DFT results

cubic Pt4PdGd (space group F-43m) by r2SCAN → net spin moment 1.19 μB per atom